Computed values

[TASK on r²SCAN+rVV10 geometries] short-circuited Pt(001)/BaTiO3(001)/Pt(001) capacitor with a tetragonal P4mm film, 17 cation layers, BaO-terminated, -1% biaxial strain, fcc Pt strained to match the film, abrupt interfaces, single domain (remark: the same calculation in r2SCAN+rVV10 missed its lab check; includes any change in the interface's bonding): electron barrier with polarization pointing away from the electrode minus that with it pointing toward the electrode = -0.50 eV